DFT results

Q: What does GLLB-SC give for monoclinic Pb6STe5 (space group C2/m) (remark: doubtful)?
A: The m_e* is 0.16 mₑ.

Q: What does GGA-PBEsol give for cubic AgV7 (space group Im-3m)?
A: The density of states within about 0.2 eV of the Fermi energy is 1.230 states/eV per atom, the Hill-averaged shear modulus G_H is 61.47 GPa, the Hill-averaged Young's modulus is 166.7 GPa, the elastic stiffness c11 is 279.3 GPa, the elastic stiffness c12 is 150.2 GPa and the elastic stiffness c44 is 59.48 GPa.